Simulation summary

With r²SCAN+rVV10, we obtain for Si-site vanadium in Cu2SiS3 (Cmc2_1) (1 in 6) a total magnetic moment per cell of 1 μ_B and a maximum atom-resolved spin moment of 1.173 μ_B. With HISS, we obtain for S-site Br (site 2 of 4) in RbVP2S7 (C2) (1 in 28) a total magnetic moment per cell of 9 μ_B and a maximum atom-resolved spin moment of 2.528 μ_B. With DFT (r2SCAN), we obtain for Ga-site Mo in wurtzite gallium(III) nitride (1 in 18) (remark: doubtful: the moment doesn't fit the electron count, so bands are partly filled on this k-mesh) a total magnetic moment per cell of 1.518 μ_B and a maximum atom-resolved spin moment of 0.908 μ_B. With r²SCAN+D3(BJ), we obtain for Cd substituting for Ga (site 2 of 4) in Ga4Se3S (P-6m2) (12.5% Cd) (remark: doubtful) a total magnetic moment per cell of 0.221 μ_B and a maximum atom-resolved spin moment of 0.073 μ_B. With DFT (r2SCAN), we obtain for a neutral Ag monovacancy (site 2 of 2) in ordered AgGa0.5Al0.5O2 (I-4) (32-atom cell) a total magnetic moment per cell of 1 μ_B and a maximum atom-resolved spin moment of 0.090 μ_B. Calculations on O-site N in BaTlO6I (P312) (1 in 18) with DFT (PBEsol) yield a total magnetic moment per cell of 1 μ_B and a maximum atom-resolved spin moment of 0.692 μ_B. With HSE03, we obtain for Nb-site Ce in Cu3Nb2O8 (P-1) (1 in 4) (remark: not the ground state) a total magnetic moment per cell of 5 μ_B and a maximum atom-resolved spin moment of 0.753 μ_B. With DFT (r2SCAN), we obtain for Bi-site Pb in Bi2Se3O10 (C2/c) (1 in 4) a total magnetic moment per cell of 1 μ_B and a maximum atom-resolved spin moment of 0.269 μ_B. Calculations on Sn-site vanadium in 1T-tin(IV) selenide (P-3m1) (25% V) with rev-vdW-DF2 (remark: doubtful: the moment doesn't fit the electron count, so bands are partly filled on this k-mesh) yield a total magnetic moment per cell of 0.861 μ_B and a maximum atom-resolved spin moment of 0.812 μ_B. Calculations on Sb substituting for S (site 3 of 4) in Zn8S4Se3Te (P3m1) (1 in 12) with DFT (PBEsol) (remark: doubtful) yield a total magnetic moment per cell of 0.478 μ_B and a maximum atom-resolved spin moment of 0.101 μ_B. With r²SCAN0, we obtain for O-site S (site 2 of 2) in Ca3RuO6 (R-3) (1 in 24) a total magnetic moment per cell of 8 μ_B. Calculations on Si-site Mn in magnesium orthosilicate (Cmc2_1) (1 in 6) with DFT (r2SCAN) yield a total magnetic moment per cell of 3 μ_B and a maximum atom-resolved spin moment of 2.587 μ_B. Calculations on a neutral H monovacancy (1-fold site) in Cs3PdH5 (P4/mbm) (36-atom cell) with DFT (PBEsol) yield a total magnetic moment per cell of 1 μ_B and a maximum atom-resolved spin moment of 0.149 μ_B. Calculations on K-site Ba (site 3 of 3) in potassium sulphite (P-3m1) (1 in 12) with DFT (r2SCAN) yield a total magnetic moment per cell of 1 μ_B and a maximum atom-resolved spin moment of 0.158 μ_B. Calculations on a neutral As monovacancy (site 2 of 2) in Ga6P3As2Sb (Pm) (24-atom cell) with TASK (remark: doubtful) yield a total magnetic moment per cell of 0.333 μ_B and a maximum atom-resolved spin moment of 0.051 μ_B. Calculations on Cd-site Er in cadmium selenide (Fm-3m) (1 in 16) with PBEsol+U yield a total magnetic moment per cell of 2.771 μ_B and a maximum atom-resolved spin moment of 2.618 μ_B. With DFT (PBEsol), we obtain for S-site Bi (site 2 of 4) in SrB2S4 (Cc) (1 in 24) a total magnetic moment per cell of 1 μ_B. Calculations on As-site Si in a sheet of InAsS3 (1 in 4) with DFT (r2SCAN) (remark: doubtful) yield a total magnetic moment per cell of 0.333 μ_B and a maximum atom-resolved spin moment of 0.072 μ_B. With DFT (r2SCAN), we obtain for Ta-site Zn in Ba3SrTa2O9 (P-3m1) (1 in 4) a total magnetic moment per cell of 3 μ_B and a maximum atom-resolved spin moment of 0.624 μ_B. Calculations on a neutral F vacancy in LiF2H (P63/mmc) (32-atom cell) with DFT (r2SCAN) yield a total magnetic moment per cell of 1 μ_B and a maximum atom-resolved spin moment of 0.321 μ_B. Calculations on a neutral La vacancy in LaScFe2O6 (R3) (40-atom cell) with optPBE-vdW (remark: doubtful: the moment doesn't fit the electron count, so bands are partly filled on this k-mesh) yield a total magnetic moment per cell of 28.44 μ_B and a maximum atom-resolved spin moment of 3.534 μ_B. With r²SCAN+rVV10, we obtain for Cu substituting for Ta in M-YTaO4 (C2/c) (25% Cu) a total magnetic moment per cell of 2 μ_B and a maximum atom-resolved spin moment of 0.707 μ_B. With DFT (r2SCAN), we obtain for Fe substituting for Zr in reidite (ZrSiO4) (I41/a) (1 in 8) a total magnetic moment per cell of 6 μ_B and a maximum atom-resolved spin moment of 4.155 μ_B. With DFT (PBEsol), we obtain for Co-site Cu (next to 8 Co and 4 Ir) in Ir3Co5 (I4/mmm) (1 in 20) (remark: doubtful: two programs disagree under PBEsol) a total magnetic moment per cell of 26.38 μ_B.